Computed values

Compound & Symmetry & Case & Functional & Result \\
\hline
Sn5Ge & Cm & +1.2% biaxial strain in the (010) plane & PBE & N(E) within ~0.4 eV of EF 0.131 states/eV per atom; E(ε) − E(0) 1.984 meV atom⁻¹; ⟨σ∥⟩ (tension positive) 0.729 GPa \\
Co1 Ni4 Si10 & I4/m & ε_biax = -1% in the (001) plane & LDA & N(E) within ~0.4 eV of EF 0.224 states/eV per atom \\
HfRu3AlN3 & P-6m2 & - & optB88-vdW & N(E) within ~0.4 eV of EF 0.492 states/eV per atom \\
N6 Nb3 Ta1 V2 & P3m1 & ε_biax = +1.5% in the (0001) plane, all other strains zero & LDA & N(E) within ~0.4 eV of EF 0.202 states/eV per atom \\